{"compound": "bilayer of α-In2Se3-type In2Te3 (fourfold side up) on α-In2Se3-type In2Te3 (fourfold side down) in AbBcA BcAaB stacking", "system": "atomic planes listed from the bottom, A/B/C for anions and a/b/c for cations", "method": "rev-vdW-DF2", "remark": "not checked against measurements; a layer's own planes slip at some shifts, so it may keep its form only by symmetry; sensitive to the choice of valence shells", "interlayer distance between facing atomic planes [Å]": 2.831}